With r²SCAN+rVV10, we obtain for a surface Mo atom (bonded to 10 Mo, and to O of the adsorbate; level with the adsorbate-free surface's top heavy atom; one of 2 alike) beside reacted SO2 (split into 2 × O (on Mo) and S (on Mo)) on clean Mo(110) surface (coverage 0.89 per nm²) (remark: other products may be lower) a smallest bond length d(Mo–Mo) of 2.65 Å, a longest Mo-Mo bond distance of 3.15 Å and an interatomic distance of the Mo-O bond (substrate to adsorbate) of 1.99 Å.
Calculations on a C atom (bonded to H and 2 C; one of 4 alike) of intact adsorbed RuCp2 on pristine (001) facet of C54-type TiSi₂ (coverage 0.64 per nm²) with r²SCAN ΔSCF on r²SCAN+rVV10 geometries (remark: not checked against measurements; the thin slab distorts; the surface is metastable, as it has a lower form; partly dissociated, with a bond stretched by over 18%; a bond of the surface opens) yield an initial-state part of the C 1s shift (relative to C bonded to H, 2 C and Ru in gaseous RuCp2, after adding the adsorbate-free surface's work function) of -0.08 eV and a final-state (screening) part of the C 1s shift (relative to C bonded to H, 2 C and Ru in gaseous RuCp2, after adding the adsorbate-free surface's work function) of -2.28 eV.
With r2SCAN, we obtain for an In atom (bonded to 5 O; to 6 O without the defect; 2.32 Å from the defect) at an O vacancy holding one H (charge +1; as H on metal; the missing O was bonded to 1 In and 3 Zn; nearest metals Zn at 1.9 Å, Zn at 2.0 Å, In at 2.3 Å, Zn at 2.6 Å and Zn at 3.4 Å) in amorphous ternary oxide containing indium and zinc in a mole ratio of 1 to 2 (remark: such values missed their lab check, which had only other elements; a learned potential made the glass) a QCC C_Q for In-115 of 297 MHz and an asymmetry parameter of the nuclear quadrupole interaction of 0.41.
Calculations on the ligand transfer F* + SiHCl3 → Cl* + SiHFCl2, which hands Cl to a top La atom (originally bonded to 9 F) on (0001) surface of LaF₃ (1.33 nm² cell) with ωB97M-V//r²SCAN+rVV10 (remark: not checked against measurements; other bonds change too) yield a ΔE (most strongly bound state found → separated products) of 0.76 eV.
With RPBE//r²SCAN+rVV10, we obtain for the reaction TiCl3* → TiCl2* + Cl* (further dissociation; following TiCl4 → TiCl3* + Cl*; the grafted Ti is bonded to three Pt of the surface) on bare Pt(111) (1.07 nm² cell) (remark: not checked against measurements; its electronic state is in doubt) a ΔE_rxn of 0.52 eV and a ΔEr to the product at the lowest-energy site found of 0.48 eV.
With r²SCAN with semicore states, we obtain for an O atom (bonded to 3 In and 1 Zn at 2.08 to 2.34 Å) in amorphous phase of In-Ga-Zn-O with 4:1:1 cation stoichiometry (defect-free, quenched sample 5) (remark: such values missed their lab check; a learned potential made the glass) a ¹⁷O QCC (C_Q) of -2.77 MHz.
With r2SCAN, we obtain for an O atom (bonded to 1 In and 2 Ga; 3.58 Å from the defect) at interstitial H (charge +1; as a hydroxyl; nearest metals Ga at 2.4 Å, Ga at 2.5 Å, In at 2.6 Å, Ga at 2.9 Å and In at 3.3 Å) in amorphous ternary oxide containing indium and gallium in a mole ratio of 1 to 2 (remark: such values missed their lab check; a learned potential made the glass; includes a lasting rearrangement of the glass) a ¹⁷O QCC (C_Q) of 5.01 MHz and an asymmetry parameter of the nuclear quadrupole interaction of 0.52.
Calculations on a defect pair of Mg replacing Hf and W replacing Hf in monoclinic HfO₂ (in its lowest form at each charge) with HSE06 (remark: not checked against measurements) yield a change in defect formation energy at -1.5% volumetric strain under hydrostatic deformation, charge state 0 of -123 meV, a change in defect formation energy at +1.5% volumetric strain under hydrostatic deformation, charge state 0 of 109 meV, a ΔE_form (-2% biaxial strain, (001) plane, q = 0) of -283 meV, a ΔE_form (+2% biaxial strain, (001) plane, q = 0) of 157 meV, a change in defect formation energy at -1% strain under uniaxial stress along [100], charge state 0 of -30 meV and a change in defect formation energy at +1% strain under uniaxial stress along [100], charge state 0 of 27 meV.
Calculations on a C atom (in C6H19N3OTa; bonded to 3 H and N; one of 6 alike) of the adsorbed product of the step O-Ta(NMe2)4* + H2O → O-Ta(NMe2)3(OH)* + HNMe2 (earlier: Ta(NMe2)5 binds at O-H and loses NMe2 as HNMe2) on hydroxylated hexagonal La2O3(0001), with 10.0 OH per nm² (coverage 0.83 per nm²) with r²SCAN ΔSCF on r²SCAN+rVV10 geometries (remark: its lab check passed, but had no case like this; one of several forms of this termination; the surface is metastable, as it has a lower form; the product may have lower forms; a little less sure, as it converged slowly) yield a C 1s binding energy (referenced to the vacuum level of the adsorbate-free surface, calibrated to one measured line) of 289.20 eV.
Calculations on a surface Zr atom (bonded to 6 O, and to N of the adsorbate; 1.2 Å below the adsorbate-free surface's top heavy atom) beside reacted Ta(NtBu)(NEt2)3 (split into C12H29N3Ta (on O and Zr) and C4H10N (on Zr)) on pristine (-111) facet of m-ZrO₂ (coverage 0.56 per nm²) with PBEsol ΔSCF on r²SCAN+rVV10 geometries (remark: its lab check passed, but had no case like this; other products may be lower; less sure for a transition metal in a compound) yield a Zr 3d5/2 core-level shift with respect to the substrate line of -0.52 eV.
With harmonic transition-state theory on r²SCAN+rVV10//rev-vdW-DF2, we obtain for the dissociation of adsorbed HCOOH into adsorbed CHOH and O on CO-precovered Ru(10-15) (8.9 CO per nm²) (1.35 nm² cell) (remark: the same calculation in rev-vdW-DF2 missed its lab check on clean surfaces' barriers; the layer rearranges into a higher form than its reference, and a lower one may exist; the barrier may be too high, as the path starts above the reactants' lowest state; the search may have missed a lower arrangement of the layer) a lg(k_fwd/s⁻¹) at 200 °C of -0.5, a lg(k_fwd/s⁻¹) at 300 °C of 1.7, a lg(k_fwd/s⁻¹) at 400 °C of 3.3 and a base-10 logarithm of the per-site reverse rate constant in s⁻¹ at 300 °C and unit coverages of 5.0.
Calculations on the S–vacancy complex in Al (#225) with PBEsol on rescaled r²SCAN geometries (remark: not checked against measurements) yield a log₁₀(N_vac/N_host) for a trapped S fraction of 0.5 at T = 100 °C of -27.5, a log₁₀(N_vac/N_host) for a trapped S fraction of 0.5 at T = 400 °C of -16.0 and a log₁₀(N_vac/N_host) for a trapped S fraction of 0.5 at T = 800 °C of -10.7.
Calculations on a cluster of 3 Sb atoms on the bare NiAl(110) surface (lowest form found, unreacted with the surface) with r²SCAN+rVV10 (remark: this method missed its lab check) yield a −E_form per atom of the adsorbed cluster, relative to isolated adatoms (positive = stable) of 0.08 eV, a detachment energy of one atom to an isolated adatom of 0.15 eV and an Eb = (E_slab + n E_atom − E_cluster/slab)/n of 3.79 eV.
Calculations on the etch step (*GeH)(*Si)2Si(OH) + HCl(g) → (*GeH)(*Si)SiCl(OH) + *SiH (HCl breaking the Si-Si back bond) on Si₀.₅Ge₀.₅(100), OH-terminated Si and H-terminated Ge in each dimer, on alternate sides of the row (at a site where one Si atom starts bonded to O at 1.66, Si at 2.35, Si at 2.37, Ge at 2.47 Å, 1.22 nm² cell) with RPBE//r²SCAN+rVV10 (remark: not checked against measurements; one random arrangement of the alloy) yield an initial-state adsorption energy E_ads (negative values indicate binding) of -0.14 eV and a reaction energy from the separated reactants to the product of -0.06 eV.
With LAK ΔSCF on r²SCAN geometries, we obtain for a Zn atom (neighbours O at 1.92, 1.93 and 1.94 Å; nearest metal In at 2.83 Å; 2.1 Å from the defect) at an O vacancy (charge +2; the missing O was bonded to 2 In and 2 Zn; nearest metals Zn at 2.1 Å, In at 2.4 Å, Zn at 2.5 Å, In at 2.7 Å and In at 3.2 Å) in amorphous ternary oxide containing indium and zinc in a mole ratio of 2 to 1 (remark: not checked against measurements; a learned potential made the glass; without the cell's charged background, about 0.2 eV higher per unit of positive charge) a Zn 2p core-level shift (CLS) from the mean Zn binding energy in the pristine film of 0.73 eV.
With rev-vdW-DF2, we obtain for the decomposition of SiClI* into SiCl* and I* over the Mo/Si-terminated (110) facet of MoSi₂ in its tetragonal phase (remark: not checked against measurements) a reaction energy relative to isolated adsorbed species, without coadsorbate interactions of -0.09 eV.
Calculations on gaseous Ti(NMe2)3(O2CH) (name: tris(dimethylamido)(formato)titanium) with binary-encounter-Bethe (BEB) theory on G0W0 levels//ωB97X-D3(BJ) (remark: not checked against measurements) yield an electron-impact ionization rate constant (Maxwellian EEDF, Te = 2 eV) of 1.2e-15 m³/s, an electron-impact ionization rate constant (Maxwellian EEDF, Te = 3 eV) of 8.2e-15 m³/s, an electron-impact ionization rate constant (Maxwellian EEDF, Te = 5 eV) of 4.9e-14 m³/s and an electron-impact ionization rate constant (Maxwellian EEDF, Te = 10 eV) of 2.5e-13 m³/s.
With HSE06//r²SCAN+rVV10, we obtain for Cl-exchanged Ge(110):H (one H per top Ge atom) with 8.8 H per nm² converted to Cl (1.36 nm² cell) (remark: r2SCAN+rVV10 missed its lab check on level shifts) a valence-band maximum (VBM) of the upper half-slab on the absolute vacuum scale of -6.50 eV and a lowest unoccupied eigenvalue of the upper half of the slab, aligned to the vacuum level of -5.08 eV.
Calculations on an O atom (bonded to 1 In, 2 Ga and 1 Zn; 2.51 Å from the defect) at an O vacancy holding one H (charge -1; as H on metal; the missing O was bonded to 2 In, 1 Ga and 1 Zn; nearest metals In at 1.7 Å, Zn at 2.2 Å, Ga at 2.3 Å, In at 3.1 Å and Ga at 3.4 Å) in amorphous phase of In-Ga-Zn-O with 2:3:1 cation stoichiometry with HSE06 on r²SCAN geometries (remark: such values missed their lab check; a learned potential made the glass; it may ionize in a larger cell; metals trap two of the electrons, and in HSE06 such forms are almost never as stable as charge +1) yield a ¹⁷O QCC (C_Q) of 2.32 MHz.
With BEEF-vdW on rev-vdW-DF2 geometries, we obtain for an ordered monolayer of the phosphonic acid C12H24F3O3P (R-PO(OH)2 → RPO3H* + ½ H2, R = 12,12,12-trifluorododecyl) on bare Ag(111) (3.47 molecules per nm², 1 per cell) (remark: this kind of calculation missed its lab check; such changes were mostly too negative) a work function change upon coating of 0.85 eV.
Calculations on an O atom (bonded to 2 Ga; 3.14 Å from the defect) at an O vacancy (charge 0; the missing O was bonded to 1 In and 2 Zn; nearest metals Zn at 1.6 Å, In at 1.6 Å, Zn at 1.9 Å, Ga at 3.4 Å and Ga at 3.6 Å) in amorphous phase of In-Ga-Zn-O with 1:2:1 cation stoichiometry with r2SCAN (remark: such values missed their lab check; a learned potential made the glass) yield a ¹⁷O QCC (C_Q) of 4.10 MHz and an asymmetry parameter of the nuclear quadrupole interaction of 0.80.
With r²SCAN+rVV10 on r²SCAN geometries, we obtain for the recoil ejection of S from the surface of bare zinc-blende ZnS(110) (kick along the outward normal to the S atom, which has 4 S-Zn bonds to the surface and lies 2.05 Å below the highest atom, 1.22 nm² cell at 0 K) (remark: not checked against measurements) an energy cost of removing a neutral sulfur atom with all atomic positions fixed of 7.53 eV.
Calculations on an O atom (bonded to 2 In and 1 Ga; 3.26 Å from the defect) at interstitial H (charge +1; as a hydroxyl; nearest metals Ga at 2.4 Å, Ga at 2.6 Å, Ga at 2.7 Å, In at 2.8 Å and In at 2.9 Å) in amorphous ternary oxide containing indium and gallium in a mole ratio of 1 to 5 with LAK on r²SCAN geometries (remark: such values missed their lab check; a learned potential made the glass) yield a ¹⁷O QCC (C_Q) of 5.63 MHz.
With transition-state theory with Eckart tunneling on ωB97M-V//ωB97X-D3(BJ), we obtain for the gas-phase metathesis reaction Ta(N(CH₃)₂)5 + Si₂H₆ ⟶ TaH(N(CH₃)₂)4 + CH₃N(CH₃)SiH₂SiH₃ (remark: not checked against measurements) a log10 of the fraction of collisions leading to reaction at 100 °C (high-pressure limit) of -11.7, a log10 of the fraction of collisions leading to reaction at 200 °C (high-pressure limit) of -10.6, a log10 of the fraction of collisions leading to reaction at 300 °C (high-pressure limit) of -9.9 and a log10 of the fraction of collisions leading to reaction at 400 °C (high-pressure limit) of -9.4.